With r2SCAN+rVV10, we obtain for the band of the O-H stretch of weakly hydrogen-bonded OH bonded to Si (3 modes per cell) at the reacting site after the step O-SiMe3* + Si2Cl6 → O-Si(SiCl3)Cl2* + SiMe3Cl (earlier: SiMe3(NMe2) binds at O-H and loses NMe2 as HNMe2; SiCl3 = trichlorosilyl) on Q³ α-cristobalite SiO2(101) surface (4.9 SiOH nm⁻²) (1.6 nm² cell) (remark: such values missed their lab check in r2SCAN+rVV10; the product may have lower forms) a harmonic wavenumber of the band's lowest mode of 3747 cm-1 and a harmonic wavenumber of the band's highest mode of 3760 cm-1.
With PBEsol on HSE06 geometries, we obtain for a Ge atom occupying a La lattice site next to a native O interstitial in hexagonal lanthanum oxide (No. 164) (charge 0, spin 1/2, about C1 symmetry, nucleus: La with 7 O at 2.36 to 2.72 Å, 2.49 Å from the atom with the most spin) (remark: this charge is never the stable one; the isotropic part lacks core polarization) an isotropic ¹³⁹La hyperfine coupling a of 58.5 MHz and an axial ¹³⁹La hyperfine coupling b (A∥ = a + 2b) of 30.2 MHz.
With PBEsol, we obtain for the band of the C-H stretch of CH bonded to two C and Ru (4 modes per cell) at the reacting site after the step O-H* + Ru(EtCp)(dmpd) → O-Ru(EtCp)* + Hdmpd (dmpd = 2,4-dimethylpentadienyl) on (-111) facet of monoclinic HfO2 hydroxylated to 2.3 terminal and 2.3 bridging OH sites per nm² (1.3 nm² cell) (remark: the product may have lower forms) a mean length of the stretching bonds of 1.093 Å.
Calculations on As on Te's site in zinc-blende CdTe (F-43m) (net spin 1 μB at charge 0 and 0 μB at charge -1) with HSE06 (remark: one charge is never the lowest (negative U)) yield a mass-weighted displacement ΔQ between the charge states (0/-1) of 3.34 amu^½ Å and a largest displacement of an atom between the charge states (0/-1) of 0.12 Å.
Calculations on an excess Re atom in non-crystalline Ru50Ti50 (relaxed from the largest voids, mean over sites) with r2SCAN (remark: not checked against measurements; a learned potential made the glass) yield a solution energy (against bulk Re) of 0.96 eV.
Calculations on the reaction TiCl4 → TiCl3* + Cl* (dissociative adsorption) on pristine Ti(0001) surface (1.19 nm² cell) with rev-vdW-DF2//r2SCAN+rVV10 (remark: r2SCAN+rVV10 missed its lab check on barriers; its electronic state is in doubt; other bonds change too; r2SCAN+rVV10's magnetism here may be an artefact) yield a transition-state energy (relative to the separated reactants) of -5.27 eV and a reverse barrier of 0.30 eV.
With r2SCAN, we obtain for C on Si's site next to Te on Si's site in diamond cubic Si (Fd-3m) (net spin 1 μB at charge +1 and 0 μB at charge 0) (remark: such values missed their lab check) an emission width at 0 K (electron capture at charge +1) of 0.13 eV and an emission width at 0 K (hole capture at charge 0) of 0.13 eV.
Calculations on an Ag atom occupying a Si lattice site in zinc-blende Si0.5Ge0.5 (an ordered alloy, charge +1, spin 1, about Cs symmetry, nucleus: Ag with 4 Ge at 2.52 to 2.58 Å, part of the defect, 2.52 Å from the atom with the most spin) with DD-PBE0 on HSE06 geometries yield a net spin on the atom (in its Voronoi cell) of 0.257 electrons.
With HISS, we obtain for a S atom occupying a N lattice site next to a Sn atom occupying a Ga lattice site in GaN (gallium nitride) (net spin 0 μB at charge +2 and 1 μB at charge +1, in a metastable form at charge +2) (remark: the pair isn't bound at some charges; from an extrapolated curve; such values missed their lab check) a relaxation energy (charge +1, from the geometry of charge +2) of 0.97 eV and a Huang Rhys factor (charge +1, from the geometry of charge +2) of 32.
With DD-RSH-CAM, we obtain for a Rh atom occupying a Ta lattice site in LiNbO3-type lithium tantalate (remark: less sure for a partly filled d or f shell) a transition level above valence band (-3/-4) of 5.89 eV and a transition level below conduction band (-3/-4) of 0.66 eV.
With r2SCAN+rVV10//rev-vdW-DF2, we obtain for the surface reaction CH3CH2OH(ads) → CH3CH2O(ads) + H(ads) on Rh(111) precovered with 1.9 ethylcyclopentadienyl groups per nm² (1.57 nm² cell) (remark: the same calculation in rev-vdW-DF2 missed its lab check on clean surfaces' barriers; the slab's lower magnetic state isn't used; it binds differently on the clean surface; the clean surface's cell may differ in width) an energy of the transition state less that on the clean surface, both relative to the gas of 0.05 eV.
Calculations on an In atom (with a share of the trapped electrons; neighbours O at 2.09, 2.13, 2.24 and 2.31 Å; nearest metal Ga at 2.95 Å; 2.21 Å from the defect) at an O vacancy holding one H (charge -1; as H on metal; the missing O was bonded to 4 In; nearest metals In at 2.1 Å, In at 2.2 Å, In at 2.3 Å, In at 2.4 Å and Ga at 2.7 Å) in amorphous In-Ga-O with In:Ga = 2:1 with LAK ΔSCF on r2SCAN geometries (remark: not checked against measurements; a learned potential made the glass; it may ionize in a larger cell; metals trap two of the electrons, and in HSE06 such forms are almost never as stable as charge +1; without the cell's charged background, about 0.2 eV higher per unit of positive charge) yield a core-level In 3d binding-energy shift (relative to its element's mean in the defect-free film) of -0.76 eV.